Computed values

At the r2SCAN+rVV10 level, one Ir adatom at the triangular-microfaceted B step of the Re(0001) surface shows a total-energy difference, adatom at the base of the step minus adatom on the terrace of -0.792 eV. According to r2SCAN-D4//ωB97X-D3(BJ), the product complex of the gas-phase protolysis RuOF4 + HN(CH3)2 → RuO(N(CH3)2)F3 + HF (singlet state) (remark: not checked against measurements) has a H(298 K) − ΣH(free reactants, 298 K) of -137.9 kJ/mol. According to ωB97M-V//ωB97X-D3(BJ), the complex of Re(C2H5)F5 with Al(C2H5)2F formed when ReF6 and Al(C2H5)3 exchange ligands in the gas phase (doublet state) (remark: not checked against measurements; strong spin-orbit coupling is left out) has a H(298 K) − ΣH(free reactants, 298 K) of -238.5 kJ/mol. At the hybrid DFT (HSE06) level, a Ca_Al-B_Al pair in wurtzite AlN in No. 186 (charge +1, spin 1, about C1 symmetry, nucleus: N with 3 Al at 1.90 to 1.92 Å and 1 Ca at 2.25 Å, 3.15 Å from the atom with the most spin) shows a smallest-magnitude principal value of the ¹⁴N hyperfine tensor of -6.60 MHz, a nitrogen-14 hyperfine interaction tensor eigenvalue with the middle absolute value of -6.76 MHz, a largest-magnitude principal value of the ¹⁴N hyperfine tensor of 46.2 MHz and a core-polarization contribution to the ¹⁴N isotropic hyperfine coupling constant of -17.5 MHz.